DFT results

r2SCAN+rVV10 with HSE06 band edges gives a Sm-for-In substitution in indium(III) selenide [Cc, monoclinic] (site 4a at 0 0.08 0, in the growth that favours it most) a formation energy for E$_F$ in the middle of the band gap of 1.60 eV. r2SCAN with HSE06 band edges predicts that C on N's site in YWN3 [P21/m] (site 2e at 0.63 0.25 0.09, in equilibrium with the phases into which the crystal would decompose) has a formation energy for E$_F$ in the middle of the band gap of 2.64 eV. r2SCAN+rVV10 with HSE06 band edges predicts that an Al$_{\mathrm{Sn}}$ center in orthorhombic Ag$_2$SnSeS$_2$ [Cmc2$_1$, no. 36] (in the growth that favours it most) has a formation energy for E$_F$ in the middle of the band gap of 0.57 eV. r2SCAN with HSE06 band edges predicts that a V$_{\mathrm{Ba}}$ center in orthorhombic BaSi$_2$O$_5$ [Pnma, no. 62] (in the growth that favours it most) has a formation energy for E$_F$ in the middle of the band gap of 1.96 eV. r2SCAN with HSE06 band edges predicts that Nb vacancy in NbRhGe [F-43m] (in the growth that favours it most) has a formation energy for E$_F$ in the middle of the band gap of 2.64 eV. r2SCAN with HSE06 band edges predicts that Pr on Na's site in NaHf2(AsO4)3 [R-3c] (in the growth that favours it most) has a formation energy for E$_F$ in the middle of the band gap of 1.97 eV. r2SCAN+rVV10 with HSE06 band edges predicts that a H$_{\mathrm{i}}$ center in tetragonal PrOBr [P4/nmm, no. 129] (in the growth that favours it most) has a formation energy for E$_F$ in the middle of the band gap of 1.60 eV. r2SCAN with HSE06 band edges predicts that a N$_{\mathrm{O}}$ center in triclinic Hg$_2$P$_2$O$_7$·2H$_2$O [P$\bar{1}$, no. 2] (site 2i at 0.12 0.17 0.56, in equilibrium with the phases into which the crystal would decompose) has a formation energy for E$_F$ in the middle of the band gap of 3.59 eV.